## Ba3SbO6 (R-3), neutral vacant O site, 30-atom supercell
HSE06 results
density of states within about 0.4 eV of the Fermi level: 0.463 states/eV per atom

## ZrTl2F6 (P-3m1), (10-10) surface plane, 21.0-Å-thick slab
PBEsol results
surface energy: 0.11 J/m²

## PbCa (P4/mmm), (110) surface plane, 15.1-Å-thick slab
r2SCAN+SOC results
density of states within about 0.2 eV of the Fermi level: 0.414 states/eV per atom

## Al5PNAsSb2 (Cm)
r2SCAN results
remark: doubtful: the cell and its end members may not have kept one structure
energy of mixing from Al5P2AsSb2 and Al5N2AsSb2 in the Imm2 structure: 38.59 meV/atom

## USeO5 (P2_1/m), nanosheet, thickness of 2 layers
r2SCAN+D3(BJ) results
hole mass (harmonic mean over directions): 2.967 m_e

## NiCo2Ru (P-6m2), Ru-site Fe, 1-in-9 replacement
r2SCAN results
lattice constant a: 2.552 Å
lattice constant c: 8.176 Å
mean distance from the doped site to its 12 nearest neighbours: 2.549 Å
change in volume per atom: -0.729 %

## MgRbP (P4/nmm)
r2SCAN results
mean electron effective mass: 0.21 electron masses

## MoSi3C4 (Pmm2), neutral vacant Mo site, relative to the pure elements, supercell of 32 atoms
optB88-vdW results
remark: doubtful: it includes the strain energy of another functional's geometry
formation energy: 2.23 eV